Computed values

Compound, Symmetry, System, Method, Result, observed
osarsite (OsAsS), P21/c, -, r²SCAN+rVV10, density 10.11 g/cm³; energy above competing phases -45 meV/atom; cohesive energy 5.37 eV/atom, "density = 10.03 g/cm³ (arsenopyrite type, 298 K, X-ray density)"
Zr5Pb2C3, R-3m, (01-18) surface, r2SCAN meta-GGA, surface energy 1.71 J/m2, -
Ba4Nb3O10, I4/mmm, -, "a learned potential, on slabs that it relaxed and DFT didn't", "mean surface energy of the equilibrium shape, from slabs that a learned potential relaxed and DFT didn't 1.03 J/m²; share of the equilibrium shape on its main form of face, from slabs that a learned potential relaxed and DFT didn't 50 %; flatness of the equilibrium shape, from slabs that a learned potential relaxed and DFT didn't 1.92; elongation of the equilibrium shape, from slabs that a learned potential relaxed and DFT didn't 1; sphericity of the equilibrium shape, from slabs that a learned potential relaxed and DFT didn't 0.83", -
LuGG, Ia3̄d, titanium at the lutetium position (TiLu), the study of a defect in HSE06 (with r²SCAN's lattice and size correction), "defect's donor level by HSE06, below the conduction-band bottom 2.56 eV; defect's acceptor level by HSE06, above the valence-band top 4.65 eV; defect's deepest level by HSE06, from the nearer band edge 2.56 eV", -
lanthanum cobalt germanide La₃CoGe₃, Imm2, -, r2SCAN meta-GGA, density 6.63 g/cm³; energy above competing phases 61 meV/atom; cohesive energy 4.77 eV/atom; states at Fermi level 0.52 per eV per atom, -
(133̄)-oriented CuSi₂P₃ surface, Cc, -, r²SCAN+rVV10, surface energy 1.13 J/m2, -
scandium indium sulfide ScIn₃S₆, R3, -, HSE06 hybrid DFT, calculated least direct gap 2.51 eV; calculated band gap with spin-orbit coupling 2.37 eV, -
Hf2Ni21B6, Fm-3m, -, r2SCAN meta-GGA, energy of the cheapest swap of two unlike atoms 0.91 eV, -
Ca₂NiTeO₆, P2₁/c, -, HSE06 hybrid DFT, calculated least direct gap 4.15 eV; calculated band gap with spin-orbit coupling 4.14 eV, -
Sc-Hf-Sn compound ScHf₂Sn, Cmcm, -, r2SCAN meta-GGA, volume 21.8 Å³/atom, -
(120)-oriented ZnMnSi₂O₆ surface, P2₁/c, -, r2SCAN meta-GGA, surface energy 1.03 J/m2, -
strontium gold phosphide Sr₂AuP, P2₁/m, calcium at the gold position (CaAu), "the study of a defect (r²SCAN+rVV10, against HSE06's band edges)", "defect's formation energy in mid-gap, under the growth that favours it 1.92 eV", -
ZnInAsTe, R3m, -, r2SCAN meta-GGA, density 5.55 g/cm³; energy above competing phases 10 meV/atom; cohesive energy 2.72 eV/atom, -
Gd₂GeB₂O₈, Pbcn, -, r2SCAN meta-GGA, bulk modulus 146 GPa, -
TiGeTe₄, Cmc2₁, -, r²SCAN+rVV10, bulk modulus 29 GPa, -
ordered Mg₀.₇₅Cd₀.₂₅S, P4̄3m, copper at the magnesium position (CuMg), "the study of a defect (r²SCAN, against HSE06's band edges)", "defect's formation energy in mid-gap, under the growth that favours it 0.78 eV", -
potassium vanadium oxide KV₃O₇, C2/m, -, r2SCAN meta-GGA, density 3.56 g/cm³; energy above competing phases 5 meV/atom; cohesive energy 5.76 eV/atom, -
rubidium indium antimonide Rb₃In₂Sb₃, Cmcm, -, r2SCAN meta-GGA, energy of formation -0.51 eV/atom, -
KNa2GdI6, R3, -, r²SCAN+rVV10, energy of formation -1.54 eV/atom, -
palladium telluride Pd₂Te, Pnma, -, r2SCAN meta-GGA, energy of formation -0.28 eV/atom, -
platinum cadmium hydride Pt₂CdH₂, I4/mmm, (101) face, RPBE, adsorption energy of H by RPBE -0.02 eV, -
Ti-Tc-Os compound Ti₂TcOs, Fm3̄m, (331) face, r2SCAN meta-GGA, work function 4.18 eV, -
AgGaTe2, I-42d, (101) surface, r²SCAN+rVV10, surface energy 0.44 J/m2, -
RePt8, I4/mmm, (301) surface, the study of adsorption in BEEF-vdW (on RPBE's structures), spread of the adsorption energy of H over BEEF-vdW's ensemble 0.07 eV; spread of the adsorption energy of S over BEEF-vdW's ensemble 0.23 eV; spread of the adsorption energy of H less that of S over BEEF-vdW's ensemble 0.22 eV, -